DFT results

the gas-phase reaction CpRh(C4H6) + CH3OH → Rh(CH2CHCHCH2)(CH3O) + C5H6 was studied in ωB97X-D3(BJ), where its Δ‡S at 298 K and 1 bar (singlet PES, referenced to separated reactants) equals -161.9 J/(mol K) and its ΔZPE‡ (singlet, relative to separated reactants) equals -10.5 kJ/mol. Within ωB97X-D3(BJ), the gas-phase silylation Ni(EtCp)2 + SiH4 → Ni(EtCp)(SiH3) + EtCpH (EtCpH: 1-ethylcyclopentadiene) is found to have an entropy of activation along the spin-triplet route from free reactants at 298 K (1 bar standard state) of -147.6 J/(mol K) and a ΔZPVE from separated reactants to the transition state on the triplet PES of -1.9 kJ/mol.